Calculated properties

compound; system; functional; remark; result
amorphous In-Ga-O with In:Ga = 1:5; "O atom (bonded to 3 Ga; 2.88 Å from the defect) at interstitial H (charge +1; as a hydroxyl; nearest metals Ga at 2.3 Å, Ga at 2.5 Å, In at 2.5 Å, Ga at 2.6 Å and Ga at 3.0 Å)"; LAK on r2SCAN geometries; "such values missed their lab check; a learned potential made the glass"; C_Q (e²qQ/h) of ¹⁷O 5.30 MHz
amorphous In-Ga-Zn oxide (In:Ga:Zn = 10:1:1); "O atom (bonded to 3 In; 3.60 Å from the defect) at an O vacancy holding one H (charge +1; as H on metal; the missing O was bonded to 1 In, 1 Ga and 1 Zn; nearest metals Ga at 1.8 Å, Zn at 2.0 Å, In at 2.2 Å, In at 3.3 Å and In at 3.7 Å)"; r2SCAN; "such values missed their lab check; a learned potential made the glass; the structure isn't a minimum in HSE06; the sign means little, as η is near 1"; "C_Q (e²qQ/h) of ¹⁷O 4.40 MHz; quadrupole asymmetry parameter η 0.91"
amorphous In-Ga-O with In:Ga = 2:1; O atom (bonded to 4 In at 2.12 to 2.25 Å), pristine, quenched model 3; r2SCAN with semicore states; "such values missed their lab check; a learned potential made the glass; the sign means little, as η is near 1"; C_Q (e²qQ/h) of ¹⁷O 2.68 MHz
amorphous Ga-Zn-O with Ga:Zn = 2:1; "O atom (bonded to 2 Ga and 1 Zn; 2.77 Å from the defect) (the lower in coupling of 2 such) at interstitial H (charge -1; as H on metal; nearest metals Ga at 1.6 Å, Ga at 2.7 Å, Zn at 3.0 Å, Zn at 3.0 Å and Ga at 3.1 Å)"; r2SCAN; "such values missed their lab check; a learned potential made the glass; usually not the lowest form at this charge"; "C_Q (e²qQ/h) of ¹⁷O 5.37 MHz; quadrupole asymmetry parameter η 0.65"
InGaZnO₄ with an amorphous structure; "O atom (bonded to 1 In and 2 Ga; to 3 Ga without the defect; 2.63 Å from the defect) at an O vacancy holding one H (charge -1; as H on metal; the missing O was bonded to 1 In, 1 Ga and 1 Zn; nearest metals Zn at 1.7 Å, In at 1.9 Å, Ga at 2.3 Å, Ga at 2.6 Å and Ga at 3.1 Å)"; LAK on r2SCAN geometries; "such values missed their lab check; a learned potential made the glass; it may ionize in a larger cell; metals trap two of the electrons, and in HSE06 such forms are almost never as stable as charge +1"; C_Q (e²qQ/h) of ¹⁷O 5.17 MHz
amorphous In-Zn oxide (In:Zn = 2:1); O atom (bonded to 1 In and 3 Zn at 2.00 to 2.09 Å), defect-free, quenched sample 7; r2SCAN with semicore states; "such values missed their lab check; a learned potential made the glass"; C_Q (e²qQ/h) of ¹⁷O 4.17 MHz
amorphous In-Ga-Zn oxide (In:Ga:Zn = 1:2:1); "O atom (bonded to 1 In and 2 Ga; 3.02 Å from the defect) at an O vacancy holding two H (charge +2; as one H on metal and a hydroxyl; the missing O was bonded to 2 Ga and 1 Zn; nearest metals Ga at 1.7 Å, Zn at 2.1 Å, Ga at 2.9 Å, Ga at 3.1 Å and Zn at 3.3 Å)"; HSE06 on r2SCAN geometries; "such values missed their lab check; a learned potential made the glass; includes a lasting rearrangement of the glass"; C_Q (e²qQ/h) of ¹⁷O 4.68 MHz
amorphous In-Ga oxide (In:Ga = 1:2); O atom (bonded to 3 Ga at 1.83 to 2.00 Å), defect-free, quenched sample 3; r2SCAN with semicore states; "such values missed their lab check; a learned potential made the glass"; C_Q (e²qQ/h) of ¹⁷O 5.61 MHz
amorphous In-Ga-Zn-O (In:Ga:Zn = 1:4:1); "O atom (bonded to 1 In and 2 Ga; 3.26 Å from the defect) at an O vacancy holding one H (charge -1; as H on metal; the missing O was bonded to 3 Ga; nearest metals Ga at 1.5 Å, Ga at 2.1 Å, Ga at 2.4 Å, Ga at 3.7 Å and Ga at 3.8 Å)"; HSE06 on r2SCAN geometries; "such values missed their lab check; a learned potential made the glass; metals trap two of the electrons, and in HSE06 such forms are almost never as stable as charge +1"; C_Q (e²qQ/h) of ¹⁷O 4.11 MHz
amorphous In-Ga-Zn-O (In:Ga:Zn = 2:3:1); "O atom (bonded to 3 In and 1 Zn; 2.93 Å from the defect) at an O vacancy (charge 0; the missing O was bonded to 1 In and 2 Ga; nearest metals In at 1.3 Å, Ga at 1.8 Å, Ga at 2.4 Å, In at 3.3 Å and Zn at 3.5 Å)"; LAK on r2SCAN geometries; "such values missed their lab check; a learned potential made the glass"; C_Q (e²qQ/h) of ¹⁷O -2.74 MHz
amorphous In-Ga-Zn oxide (In:Ga:Zn = 5:1:3); "O atom (bonded to 2 In and 2 Zn; 3.72 Å from the defect) at an O vacancy holding one H (charge -1; as H on metal; the missing O was bonded to 2 In and 2 Zn; nearest metals Zn at 1.7 Å, Zn at 2.0 Å, In at 2.3 Å, In at 2.4 Å and Ga at 3.5 Å)"; LAK on r2SCAN geometries; "such values missed their lab check; a learned potential made the glass; it may ionize in a larger cell; metals trap two of the electrons, and in HSE06 such forms are almost never as stable as charge +1"; C_Q (e²qQ/h) of ¹⁷O 4.08 MHz
amorphous In-Zn-O with In:Zn = 1:3; "O atom (bonded to 2 In and 2 Zn; 2.98 Å from the defect) at interstitial H (charge +1; as a hydroxyl; nearest metals Zn at 2.3 Å, Zn at 2.4 Å, In at 2.6 Å, In at 2.8 Å and In at 2.9 Å)"; LAK on r2SCAN geometries; "such values missed their lab check; a learned potential made the glass"; C_Q (e²qQ/h) of ¹⁷O -2.25 MHz
amorphous Ga-Zn oxide (Ga:Zn = 5:1); "O atom (bonded to 2 Ga and 1 Zn; 2.82 Å from the defect) at an O vacancy holding two H (charge 0; as two H on metals; the missing O was bonded to 3 Ga; nearest metals Ga at 1.9 Å, Ga at 2.1 Å, Ga at 2.6 Å, Ga at 3.0 Å and Ga at 3.4 Å)"; HSE06 on r2SCAN geometries; "such values missed their lab check; a learned potential made the glass; the sign means little, as η is near 1"; C_Q (e²qQ/h) of ¹⁷O 5.63 MHz
amorphous In-Ga-Zn oxide (In:Ga:Zn = 3:2:1); O atom (bonded to 2 In, 1 Ga and 1 Zn at 1.99 to 2.30 Å), defect-free, quenched sample 3; r2SCAN with semicore states; "such values missed their lab check; a learned potential made the glass"; C_Q (e²qQ/h) of ¹⁷O 2.55 MHz
amorphous In-Ga-Zn-O (In:Ga:Zn = 3:1:1); "O atom (bonded to 2 In and 1 Ga; 2.95 Å from the defect) at interstitial H (charge +1; as a hydroxyl; nearest metals Zn at 2.4 Å, Zn at 2.4 Å, In at 2.7 Å, In at 2.9 Å and Ga at 3.0 Å)"; LAK on r2SCAN geometries; "such values missed their lab check; a learned potential made the glass"; C_Q (e²qQ/h) of ¹⁷O 3.35 MHz
Ga₂O₃ with an amorphous structure; "O atom (bonded to 3 Ga; 1.97 Å from the defect) at an O vacancy (charge +2; the missing O was bonded to 4 Ga; nearest metals Ga at 2.1 Å, Ga at 2.1 Å, Ga at 2.3 Å, Ga at 2.4 Å and Ga at 3.1 Å)"; LAK on r2SCAN geometries; "such values missed their lab check; a learned potential made the glass"; C_Q (e²qQ/h) of ¹⁷O 5.14 MHz
amorphous In-Zn-O with In:Zn = 1:1; "O atom (bonded to 2 In and 1 Zn; 3.63 Å from the defect) at an O vacancy holding one H (charge +1; as H on metal; the missing O was bonded to 3 In; nearest metals In at 1.9 Å, In at 2.3 Å, In at 2.6 Å, Zn at 3.3 Å and Zn at 3.3 Å)"; r2SCAN; "such values missed their lab check; a learned potential made the glass; includes a lasting rearrangement of the glass"; "C_Q (e²qQ/h) of ¹⁷O 3.58 MHz; quadrupole asymmetry parameter η 0.13"
amorphous In-Ga-O with In:Ga = 1:1; "O atom (bonded to 1 In and 2 Ga; 2.82 Å from the defect) at an O vacancy (charge 0; the missing O was bonded to 1 In and 2 Ga; nearest metals Ga at 1.5 Å, In at 1.6 Å, Ga at 2.6 Å, Ga at 3.3 Å and In at 3.4 Å)"; r2SCAN; "such values missed their lab check; a learned potential made the glass"; "C_Q (e²qQ/h) of ¹⁷O 5.61 MHz; quadrupole asymmetry parameter η 0.34"
amorphous Ga-Zn-O with Ga:Zn = 1:1; "O atom (bonded to 2 Ga and 1 Zn; 3.01 Å from the defect) at interstitial H (charge -1; as a hydroxyl; nearest metals Zn at 2.6 Å, Ga at 2.6 Å, Zn at 2.7 Å, Zn at 2.8 Å and Ga at 2.9 Å)"; HSE06 on r2SCAN geometries; "such values missed their lab check; a learned potential made the glass; metals trap two of the electrons"; C_Q (e²qQ/h) of ¹⁷O 5.36 MHz
amorphous In-Ga-Zn-O (In:Ga:Zn = 2:1:3); O atom (bonded to 2 In and 2 Zn at 1.96 to 2.31 Å), pristine, quenched model 7; r2SCAN with semicore states; "such values missed their lab check; a learned potential made the glass"; C_Q (e²qQ/h) of ¹⁷O 1.44 MHz
amorphous In-Ga-O with In:Ga = 3:1; O atom (bonded to 3 In and 1 Ga at 2.02 to 2.37 Å), pristine, quenched model 6; LAK on r2SCAN geometries; "such values missed their lab check; a learned potential made the glass"; C_Q (e²qQ/h) of ¹⁷O 2.42 MHz
amorphous In-Ga-Zn-O (In:Ga:Zn = 5:1:6); "O atom (bonded to 2 In and 1 Zn; 2.94 Å from the defect) at an O vacancy (charge 0; the missing O was bonded to 2 In and 1 Ga; nearest metals In at 1.6 Å, Ga at 1.7 Å, In at 2.4 Å, Zn at 3.3 Å and In at 3.6 Å)"; LAK on r2SCAN geometries; "such values missed their lab check; a learned potential made the glass; it may ionize in a larger cell"; C_Q (e²qQ/h) of ¹⁷O 3.95 MHz
amorphous Ga-Zn-O with Ga:Zn = 1:5; "O atom (bonded to 1 Ga and 3 Zn; 3.32 Å from the defect) at interstitial H (charge -1; as a hydroxyl; nearest metals Zn at 2.3 Å, Zn at 2.4 Å, Zn at 2.6 Å, Ga at 2.6 Å and Zn at 2.6 Å)"; r2SCAN; "such values missed their lab check; a learned potential made the glass; metals trap two of the electrons, and in HSE06 such forms are almost never as stable as charge +1; includes a lasting rearrangement of the glass"; "C_Q (e²qQ/h) of ¹⁷O -1.19 MHz; quadrupole asymmetry parameter η 0.72"
amorphous In-Ga-Zn-O (In:Ga:Zn = 1:3:6); O atom (bonded to 4 Zn at 1.97 to 2.07 Å), pristine, quenched model 5; LAK on r2SCAN geometries; "such values missed their lab check; a learned potential made the glass"; C_Q (e²qQ/h) of ¹⁷O -2.90 MHz